Computed values

| Crystal | Case | Theory | Remark | Interlayer binding energy (per interface) [meV/Å²] |
|---|---|---|---|---|
| 5-layer MoS$_{2}$ with AbA BcB AbA BcB AbA stacking | stacking sequence read from the bottom up, capital letters denote anions | LDA | not checked against measurements; the LDA lacks long-range dispersion | 12.59 |